First-principles data

## gas-phase reaction [InH2(OEt)]2 → 2 InH2(OEt)
ωB97M-V//PBE0-D3(BJ) results
remark: not checked against measurements
enthalpy change of dissociation at 298 K: 212.6 kJ/mol
Gibbs energy change on reaction at 298 K and 1 bar: 151 kJ/mol
Gibbs energy change on reaction at 500 K and 1 bar: 108 kJ/mol
Gibbs energy change on reaction at 700 K and 1 bar: 66 kJ/mol

## I substituting for one Cu atom at a depth of 5.4 Å in Cu(100)
BEEF-vdW on rescaled rev-vdW-DF2 geometries results
remark: the same calculation in rev-vdW-DF2 missed its lab check on pure metals
reaction energy for substituting I for Cu, consuming HI(g) and yielding ½ H2(g) and Cu(s): 2.28 eV

## Si2N2O in the amorphous state, reaction Si-O + H2O → Si-OH + H-O of one molecule with one Si-O bond, at one 1.64 Å bond picked as typical, with the attacked Si bonded to 1 O and 3 N, and the leaving O to 2 Si at an angle of 128° to the bond, before the molecule comes
r2SCAN+rVV10 results
remark: a learned potential made the glass
Bader charge on the attacked Si atom: 3.13 e
q_Bader(leaving O): -1.64 e

## gas-phase dissociative ionization e⁻ + TiCpF → TiF + Cp⁺ + 2 e⁻
r2SCAN-D4//ωB97X-D3(BJ) results
remark: not checked against measurements
reaction threshold energy from thermochemistry at 0 K: 12.48 eV

## Si(CH3)3N(CH3)2(ads) on clean Rh(111), undissociated, 1.01 molecules/nm²
r2SCAN+rVV10 results
E_def,surf: 0.17 eV
adsorbate deformation energy: 0.33 eV
interaction energy of the strained adsorbate and surface in the distortion/interaction analysis: -2.03 eV
ΔE_c,nl on adsorption (nonlocal dispersion term): -0.77 eV

## one extra K atom in 7% F fluorosilicate glass (SiOF), E_F = E_CBM − E_g/2
r2SCAN+rVV10 on r2SCAN geometries results
remark: not checked against measurements; the glass is a bond-switching model
preferred charge state: 1 e

## GaInZnO4 (space group R3m), lanthanum-for-indium substitution (LaIn), ordered model, charge q = 0
r²SCAN results
on-site spring constant k_min of lanthanum in the most compliant direction: 7.5 eV/Å²
intermediate principal on-site spring constant k_mid of lanthanum: 17.7 eV/Å²
maximum principal value of the onsite force-constant tensor Φ_ii of the lanthanum atom: 17.7 eV/Å²

## layered hexagonal (held flat) GaN with Sc on 25% of the cation sites, with the dopants filling adjacent basal planes in turn, stress-free, Ga36Sc12N48 cell
PBEsol results
a-axis length: 3.450 angstrom
c-axis lattice parameter: 4.475 angstrom

## H/Si(001)-(2×1), H-covered everywhere but the reaction site, reaction C2H4(g) → C2H4* (addition to dangling bonds; one C atom bonds to each site) at the two atoms of one dimer (bare Si and bare Si), slab model with a 2.36 nm² lateral cell
RPBE//r2SCAN+rVV10 results
remark: r2SCAN+rVV10 missed its lab check on barriers
transition-state energy relative to the adsorbed state: 0.04 eV
E_TS relative to separated reactants: -0.04 eV
energy barrier of the reverse step: 1.67 eV

## single gas-phase pair of neutral Na and Ag atoms, lowest-energy spin-unrestricted solution found
scalar-relativistic r2SCAN results
number of unpaired electrons (n_α − n_β) at r = 0.2 Å: 2
number of unpaired electrons (n_α − n_β) at r = 0.25 Å: 2
number of unpaired electrons (n_α − n_β) at r = 0.3 Å: 2
number of unpaired electrons (n_α − n_β) at r = 0.35 Å: 2
number of unpaired electrons (n_α − n_β) at r = 0.4 Å: 2
number of unpaired electrons (n_α − n_β) at r = 0.45 Å: 2

## an extra La atom in amorphous Si3N4, charge 0, mean over cells' lowest sites
r2SCAN+rVV10 on r2SCAN geometries results
remark: not checked against measurements; a learned potential made the glass; the guest binds to a flaw of the glass in some cells; charge or spin leaves the guest in some cells
solution energy referenced to bulk La: -1.58 eV
solution energy with a gas-phase La atom as reference: -5.79 eV

## a-In-Ga-O (cation ratio In:Ga = 3:1), In atom (neighbours O at 2.17, 2.17, 2.23, 2.24, 2.27 and 2.62 Å; H at 2.00 Å; nearest metal In at 3.29 Å; 2.0 Å from the defect) at an O vacancy holding one H (charge +1; as H on metal; the missing O was bonded to 3 In; nearest metals In at 2.0 Å, In at 2.1 Å, In at 2.2 Å, In at 3.7 Å and In at 3.7 Å)
r2SCAN ΔSCF results
remark: not checked against measurements; a learned potential made the glass; without the cell's charged background, about 0.2 eV higher per unit of positive charge
In 3d BE shift vs. mean In BE of the defect-free film: 0.30 eV

## anatase TiO2 with 1 La for Ti and 1 Sb for Ti in 8 formula units, lowest arrangement found, stress-free, space group P1, the ideal anatase cell's axes a ≤ b
LDA results
remark: not checked against measurements; includes local shifts around the defects
mean polar off-centring of titanium along the a axis: 0.028 angstrom
mean Ti polar displacement along the b axis: 0.008 angstrom
mean polar off-centring of titanium along the c axis: 0.049 angstrom

## Al-substituted beta-Ga2O3 (C2/m, Ga-site fraction 2.5%, dopant concentration 9.5×10²⁰ cm⁻³), ordered array of neutral impurities, 6 nearest-neighbor O, pure host's r2SCAN lattice, local symmetry C_s, spin-orbit coupling neglected
LAK on r2SCAN geometries results
remark: not checked against measurements; another form is close in energy, and other methods may prefer it
number of delocalized host-band carriers per dopant atom: 0.00

## reaction Co(iPr-amd)2* → Co(CH3CH(CH2)NC(CH3)NCH(CH3)CH3)(iPr-amd)* + H* on Co/Si-terminated CoSi(100), iPr-amd: N,N'-diisopropylacetamidinate
rev-vdW-DF2 results
remark: this method puts whole depositions too far uphill; close to its periodic image, so may depend on the cell's size
reaction energy for separately adsorbed reactants and products: -0.16 eV

## loss of one O atom from adsorbed CH3C(CH)O to the surface, forming CH3CCH* and O*, on Si-terminated CoSi2(111)
rev-vdW-DF2 results
remark: this method missed its lab check
activation energy (E_a) relative to the adsorbed reactant state: 1.29 eV